Calculated properties

Sr2ZrCl8 (space group P2_1/c, monoclinic) / r²SCAN+rVV10 / energy of formation -2.53 eV per atom
RuSiS (space group Pmn2_1, orthorhombic) / r²SCAN / energy of formation -0.55 eV per atom
Mg2MnN2 (space group I4/mmm) / r²SCAN+rVV10 / energy of formation -0.64 eV per atom
W5Os9Ga2B4 (space group Cmmm, orthorhombic) / r²SCAN / energy of formation -0.11 eV per atom